Task: estimate the rev-vdW-DF2 result for the reaction Ru(Me-amd)2(CO)2* → Ru(CH3NC(CH3)NCH2)(Me-amd)(CO)2* + H* on Ru(0001) precovered with 7.5 O per nm² (1.59 nm² cell, Me-amd: N,N'-dimethylacetamidinate).
Answer: r(C···H) of the scissile bond in the transition structure 1.52 Å, magnitude of the imaginary vibrational wavenumber at the saddle point, slab kept rigid 880 cm^-1, net adsorbate charge at the transition state from Bader analysis -0.51 e and ZPE(TS) − ZPE(reactant state) -0.13 eV

Task: estimate the r2SCAN result for a Zn atom (bonded to 3 O at 1.87 to 1.96 Å) in Ga-Zn-O in the amorphous phase (Ga:Zn at. ratio 1:2) (defect-free, melt-quenched sample 5) (remark: such values missed their lab check; a learned potential made the glass).
Answer: ⁶⁷Zn quadrupolar coupling constant C_Q 48.3 MHz and asymmetry parameter η of the electric field gradient tensor 0.49

Q: What does G0W0@ωB97X-D3(BJ)//ωB97X-D3(BJ) give for gaseous GeCl (name: chlorogermylidyne radical) (remark: not checked against measurements)?
A: The binding energy of occupied level 7, counted from the highest, with levels of like energy grouped is 16.7 eV and the binding energy of occupied level 8, counted from the highest, with levels of like energy grouped is 24.9 eV.

Q: What does PBEsol on r2SCAN geometries give for Li migration by the interstitial mechanism in MoC [P-6m2] (remark: not checked against measurements)?
A: The migration energy in the (001) plane is 3.56 eV, the upper bound on the 3D migration barrier is 4.64 eV and the dissolution energy of Li at the rate-limiting saddle point (reference: bulk lithium) is 5.95 eV.

Task: estimate the PBEsol on r2SCAN geometries result for an excess Rh atom in non-crystalline Ge2As3Se5 (q = 0, mean over supercells) (remark: not checked against measurements; a learned potential made the glass; charge or spin leaves the guest in some cells; the guest binds to a flaw of the glass in some cells; the glass settles at the lowest site, which raises the barrier).
Answer: energy barrier to migrate 10 Å from the most stable site 1.60 eV

Task: estimate the rev-vdW-DF2 result for the reaction Ir(hfac)(CO)2* → Ir(CO)2* + hfac* on Ir(111) precovered with 4.3 C2H5 per nm² (1.61 nm² cell, hfac: hexafluoroacetylacetonate) (remark: the barrier may be too high, as the path starts above the reactants' lowest state).
Answer: r(Ir···O) of the scissile bond in the transition structure 2.49 Å, magnitude of the imaginary vibrational wavenumber at the saddle point, slab kept rigid 45 cm^-1, net adsorbate charge at the transition state from Bader analysis -0.68 e and ZPE(TS) − ZPE(reactant state) -0.04 eV

Task: estimate the LAK on r2SCAN geometries result for an O atom (bonded to 2 Ga and 1 Zn; 3.62 Å from the defect) at an O vacancy (charge +2; the missing O was bonded to 3 Ga; nearest metals Ga at 1.8 Å, Ga at 2.4 Å, Ga at 2.6 Å, Ga at 2.9 Å and Ga at 3.3 Å) in amorphous Ga-Zn oxide (Ga:Zn = 5:1) (remark: such values missed their lab check; a learned potential made the glass; includes a lasting rearrangement of the glass).
Answer: ¹⁷O quadrupole coupling C_Q (eQV_zz/h) 5.03 MHz

Task: estimate the rev-vdW-DF2 result for the reaction AlH2(EtCp)* → AlH2* + (EtCp)* on Al/Co-terminated CoAl(110) (remark: this method missed its lab check; an adsorbate's ring lies on the surface, and has nearly left its metal; the saddle has no imaginary mode on a rigid slab).
Answer: energy barrier for the surface reaction from the adsorbed initial state 0.61 eV

Task: estimate the HISS result for three-coordinate Sb bonded to three Si atoms in place of a dangling-bond C near the boundary between SiO2 and the ±(0001) faces of 4H-SiC (1.0 Å from the SiO2/4H-SiC(000-1) C-face interface (interface 2), on the 4H-SiC side) (remark: one site in one model; one charge is only metastable; its depth differs with its charge; the same calculation in HSE06 missed its lab check).
Answer: E(+2/+1) − E_V in terms of the 4H-SiC valence band edge -0.07 eV

Task: estimate the r2SCAN+rVV10//rev-vdW-DF2 result for decomposition of SiH3Cl* to SiH2Cl* + H* on Ni/Si-terminated NiSi(111) preloaded with 1.9 (Cp)/nm² (surface cell area 1.54 nm²) (remark: the same calculation in rev-vdW-DF2 missed its lab check on clean surfaces' barriers; an adsorbed state may be short-lived; the surface itself rearranges).
Answer: energy barrier for the surface reaction from the adsorbed initial state 0.15 eV

Task: estimate the CCSD(T) with measured sublimation enthalpies and rev-vdW-DF2's formation energy of the solid result for the reaction 3 Al(CH3CH(CH2)CH3)3(g) + 2 NiCp(NO)(g) → Ni2Al3(s) + 2 CpH(g) + 9 CH3C(CH2)CH3(g) + 7/2 H2(g) + 2 NO(g).
Answer: reaction enthalpy at 298 K 4.21 eV

Q: What does HSE06 on r2SCAN geometries give for an O atom (bonded to 3 Ga and 1 Zn; 2.67 Å from the defect) at an O vacancy with one H 3.9 Å away (charge -1; as H on metal; the missing O was bonded to 1 Ga and 3 Zn; the metals nearest to the vacant site are Ga at 1.6 Å, Zn at 1.6 Å, Ga at 2.0 Å, Ga at 3.2 Å and Ga at 3.3 Å) in amorphous indium gallium zinc oxide with an atomic ratio of In:Ga:Zn = 1:3:2 (remark: such values missed their lab check; a learned potential made the glass; it may ionize in a larger cell; metals trap two of the electrons, and in HSE06 such forms are almost never as stable as charge +1)?
A: The ¹⁷O quadrupole coupling C_Q (eQV_zz/h) is -2.35 MHz.

Task: estimate the r2SCAN on HSE06 geometries result for Ag on Hf's site in monoclinic HfO2 [P21/c] (charge -2, spin 1/2, about C1 symmetry, nucleus: O with 4 Hf at 2.10 to 2.27 Å, 4.47 Å from the atom with the most spin) (remark: in a test radical the isotropic part was over 25% off the all-electron value).
Answer: isotropic hyperfine interaction with the oxygen-17 nucleus -6.42 MHz and ¹⁷O dipolar hyperfine coupling T (A∥ = a_iso + 2T) -2.76 MHz

Q: What does r2SCAN give for decohesion between adjacent (10-10) planes in Si [P6_3/mmc] (hex-diamond structure, cleavage through the 2.21 Å gap between atomic planes)?
A: The rigid decohesion energy at an opening of 1.4 Å is 2.525 J m-2, the rigid decohesion energy at an opening of 1.9 Å is 2.883 J m-2, the rigid decohesion energy at an opening of 2.6 Å is 3.027 J m-2, the rigid decohesion energy at an opening of 3.6 Å is 3.076 J m-2 and the ideal work of separation (rigid, fully separated) is 3.088 J m-2.

Task: estimate the r2SCAN result for a Zn atom (bonded to 4 O; 3.68 Å from the defect) at an O vacancy with one H 6.8 Å away (charge +1; as H on metal; the missing O was bonded to 2 In, 1 Ga and 1 Zn; the metals nearest to the vacant site are Zn at 1.9 Å, In at 1.9 Å, Ga at 2.3 Å, In at 2.5 Å and In at 3.4 Å) in amorphous indium gallium zinc oxide with an atomic ratio of In:Ga:Zn = 3:2:1 (remark: such values missed their lab check; a learned potential made the glass; includes a lasting rearrangement of the glass).
Answer: ⁶⁷Zn quadrupolar coupling constant C_Q 20.2 MHz and asymmetry parameter η of the electric field gradient tensor 0.76

Q: What does r2SCAN+rVV10 give for the ligand transfer F* + BBr3 → Br* + BFBr2, which hands Br to a top Al atom (originally bonded to 2 O and 2 F) on amorphous Al2O3 surface with an F coverage of 7.2 nm⁻² (1.11 nm² surface cell) (remark: one patch of a glass that a learned potential made; the surface is metastable, as it has a lower form)?
A: The bond length of the newly formed Br–Al bond in the product state is 2.24 Å.

Q: What does binary-encounter-Bethe (BEB) theory on Hartree-Fock orbitals with an ωB97M-V threshold give for gaseous FeI(CO) (name: carbonyliodoiron) (remark: not checked against measurements)?
A: The Maxwellian electron-impact ionization rate coefficient at T_e = 2 eV is 5.5e-16 m³/s.

Q: What does r2SCAN+rVV10 give for the band of the torsion of OH bonded to Si (mixed with the motion of the slab's own bonds; skeletal bend at Si bonded to four O; one mode per cell) at the reacting site after the step O-H* + SiMe3(NEt2) → O-SiMe2(NEt2)* + CH4 on SiO2 (amorphous, surface OH: 4.1 nm⁻²) (cell area 1.5 nm²) (remark: not checked against measurements; one small patch, and a learned potential made the glass; the product may have lower forms; less sure, as it couples to atoms that were held)?
A: The I_IR per cell (E ⊥ surface) is 0.0 km/mol.

Task: estimate the DD-r2SCAN result for the Si-Ca pair (Si_Ga–Ca_Ga) in monoclinic Ga2O3 (lowest formation energy configuration for each q) (remark: the supercell may bias an open shell's anisotropy; not checked against measurements).
Answer: strain derivative of the defect formation energy, dE_f/dε, for biaxial tension in the (001) plane, q = +1, E_F at the VBM -183 meV/% and strain sensitivity of the charged-state formation energy at the VBM, q = +1, uniaxial tensile stress along [100], signed per unit tensile strain -54 meV/%

Task: estimate the HSE06 ΔSCF on r2SCAN geometries result for an O atom (neighbours Zn at 1.99 Å (which has 3 O), Zn at 2.09 Å (5 O), Zn at 2.17 Å (4 O), Zn at 2.21 Å (4 O), In at 2.23 Å (6 O); 2.63 Å from the defect) at an O vacancy holding one H (charge +1; as H on metal; the missing O was bonded to 4 Zn; nearest metals Zn at 1.9 Å, Zn at 1.9 Å, Zn at 2.1 Å, Zn at 2.6 Å and Zn at 3.2 Å) in In-Zn-O in the amorphous phase (In:Zn at. ratio 1:5) (remark: not checked against measurements; a learned potential made the glass; without the cell's charged background, about 0.2 eV higher per unit of positive charge).
Answer: O 1s core-level shift (CLS) from the mean O binding energy in the pristine film -0.02 eV

Q: What does HSE06 give for substitutional Pd (Pd_C) in cubic diamond (C) (charge 0, spin 1, about C3v symmetry, nucleus: C with 4 C at 1.52 to 1.55 Å, 3.87 Å from the atom with the most spin, mean of 3 alike)?
A: The carbon-13 contact hyperfine coupling is 10.3 MHz, the axial component b of the carbon-13 hyperfine tensor (A∥ = a + 2b) is 1.23 MHz, the site spin magnetisation (Voronoi-cell integration) is 0.019 electrons, the site-projected net spin of s character (PAW sphere) is 0.003 electrons and the local p-channel spin population (PAW-sphere projection) is 0.011 electrons.

Q: What does ωB97M-V/SMD//B3LYP-D4 give for the aqueous cleavage of the Si-N bond of Si(NHSiH3)(NH2)2-NHSiH3 (a cluster model of silicon nitride) by OH⁻ with N(CH3)4⁺ (3 further explicit waters, etchant at 1 mol/L, its parts already together, associative path) (remark: this method missed its lab check)?
A: The electronic complexation energy (reactant complex minus separated reactants) is -45.5 kJ/mol, the relative electronic energy of TS1 (Si–O bond forming, separated reactants = 0) is -17.5 kJ/mol, the ΔE_el (separated reactants → INT1 adduct) is -54.8 kJ/mol, the electronic energy ΔE of the second TS (transfer of H) measured from the separated reactants is -17.4 kJ/mol, the ΔE_elec of INT2 (adduct) vs. separated reactants is -23.0 kJ/mol and the electronic energy change from the isolated reactants to intermediate 3 (adduct) is -34.7 kJ/mol.

Q: What does r2SCAN+rVV10 give for S on O's site near the interface of amorphous HfO2 on monolayer WS2 (1.3 Å into the amorphous HfO2 from interface 1, at a site bonded to 3 Hf, Fermi level at the VBM of monolayer WS2, against orthorhombic S8 and O2 molecules) (remark: one site in one model; includes a wider rearrangement of the stack; not checked against measurements)?
A: The formation energy, charge state +2 is 2.07 eV.

Task: estimate the LDA on r2SCAN+rVV10 geometries result for (001)-oriented polar orthorhombic Hf0.5Zr0.5O2 (space group Pca2_1) between short-circuited oxygen-terminated RuO2(100) electrodes (8 cation planes thick, ordered alloy, rutile RuO2 strained to fit the film, abrupt single-domain model, polarization counted from cubic fluorite, with 1/2 H added for each outermost cation at its top interface) (remark: not checked against measurements; an electrode reconstructed; sensitive to spin; such voltages were far off in lab checks, mostly with the wrong sign).
Answer: built-in potential V_bi (n-type Schottky barrier at the top electrode minus that at the bottom, at D = 0) -0.16 V